Simulation summary

## NaCu4S4 in P-3m1
LDA results
computed E_g: 0.0 eV

## HfZr3STe7 in P3m1, -1.6% biaxial strain in the (0001) plane
rev-vdW-DF2 results
near-Fermi-level density of states (DOS, window half-width ≈ 0.4 eV): 0.355 states/eV per atom
total energy per atom referenced to zero strain: 3.580 meV atom⁻¹
⟨σ_∥⟩ (tension positive): -1.283 GPa